Q: What does r2SCAN+rVV10 give for AlCoRu in Cmcm?
A: The net magnetization is 0.84 μB per atom.

Q: What does PET-OMat-S (machine-learned potential) give for Br5ClCs2Ti in I4mm?
A: The lowest optical phonon frequency at Γ (imaginary shown as negative) is 24.58 cm-1.

Q: What does r2SCAN give for K2Rb2SeTe in Imma (remark: doubtful: it includes the strain energy of another functional's geometry)?
A: The heat of formation is -1.24 eV atom⁻¹.

Q: What does r2SCAN give for V2MoAl in P42/mmc?
A: The heat of formation is -0.20 eV atom⁻¹.

Task: estimate the r2SCAN result for Al2AsP in P-4m2 (remark: without LO-TO splitting).
Answer: highest Γ-point phonon frequency 418 cm-1

Task: estimate the r2SCAN+rVV10 result for PtS2Se2Ti in P-3m1.
Answer: elastic stiffness c44 13.48 GPa and ν_VRH 0.245

Q: What does SevenNet-l3i5 (machine-learned potential) give for F6GaSb in R-3?
A: The lowest optical phonon frequency at Γ (imaginary shown as negative) is 91.94 cm-1.

Q: What does PBEsol give for Au4Cd3Mn in I4/mmm (with the lattice vectors of MnAu4Zn3)?
A: The DOS within ~0.2 eV of E_F is 0.277 states/eV per atom, the spin polarization around the Fermi energy is -7.37 %, the maximum atom-resolved spin moment is 3.655 μB, the magnetocrystalline anisotropy K per atom (K > 0 for an easy axis) is -0.251 meV/atom, the uniaxial magnetocrystalline anisotropy constant K_u (positive for easy axis) is -2.619 MJ/m³ and the orbital part of the moment on the most strongly magnetic element is -0.024 μB.

As measured, GeSe (orthorhombic, Pnma) at ambient pressure has a band gap of 1.16 eV.
Task: estimate the HSE06 result for GeSe in P63/mmc (at p = 0.5 GPa).
Answer: calculated E_gap 0.00 eV

Task: estimate the MACE-MPA-0 (machine-learned potential) result for CrH6K2Li in P-3m1 (remark: without LO-TO splitting).
Answer: highest Γ-point phonon frequency 1449 cm-1

Q: What does LDA give for Ag2Nb in Immm (remark: without LO-TO splitting)?
A: The highest Γ-point phonon frequency is 196 cm-1.

Task: estimate the r2SCAN result for Cr2Rh2CoNi in Pm.
Answer: optical reflectance for 589 nm light 72.94 %, n(589 nm) 4.199, k at 589 nm 5.919, n(193 nm) 0.926 and k at 193 nm 2.378

Task: estimate the vdW-DF-cx result for GeSiTi2 in Pmmm.
Answer: atomic volume 15.0 Å3/atom

Q: What does r2SCAN give for La4Au3Zn in Pmm2?
A: The DOS within ~0.2 eV of E_F is 0.780 states/eV per atom, the G_Hill is 14.52 GPa, the Young's modulus (Voigt–Reuss–Hill average) is 40.42 GPa, the ν_VRH is 0.392, the polycrystalline P-wave velocity is 3.003 km/s and the polycrystalline shear wave velocity is 1.265 km/s.

Q: What does LDA give for CaCo2Ga2 in I4/mmm (remark: doubtful: it includes the strain energy of another functional's geometry)?
A: The heat of formation is -0.30 eV atom⁻¹.

Task: estimate the DD-r2SCANH result for F6TaTl in R-3m.
Answer: calculated E_gap 9.50 eV

Q: What does PBEsol give for Co8Mn4Ta3V in Pm-3m?
A: The net magnetization is 1.44 μB per atom.

Task: estimate the r2SCAN+D3(BJ) result for Se2SnZn in P3m1 (at p = 2 GPa).
Answer: unit-cell parameter a 3.950 Å, c-axis lattice parameter 15.30 Å, ρ_calc 5.494 g/cm^3, mean NN distance 2.529 Å, minimum first-shell distance around Se 2.342 Å and longest Se–neighbour distance in the first coordination sphere 2.715 Å

Task: estimate the r2SCAN+D3(BJ) result for InGaTeS in Cm (Cm order with 50% unlike pairs).
Answer: atomic volume 28.5 Å3/atom

Q: What does HSE06 give for Ag2TiWO6 in R3 (on the lattice of Ag2HfWO6)?
A: The mean NN distance is 1.981 Å and the mean Ti-site bond distance (CN = 6) is 2.016 Å.

Q: What does LDA give for Au2Ga2S3Te in C2?
A: The electron effective mass m* is 0.20 mₑ.

Task: estimate the RS-DDH result for Mg2O6PbZr in R3 (biaxial ε_∥ = +3%, (0001) plane).
Answer: calculated lowest direct band-gap energy E_dir 4.100 eV

Task: estimate the OFR2 result for B2 AlIr in Pm-3m (under uniaxial strain of -0.75% in the [001] direction).
Answer: strain-induced change in total energy 0.811 meV/atom and stress along the uniaxial loading direction (positive for tension) -2.272 GPa

Task: estimate the LDA result for NiTa5W4 in P4/mmm (remark: doubtful: it includes the strain energy of another functional's geometry).
Answer: heat of formation -0.08 eV atom⁻¹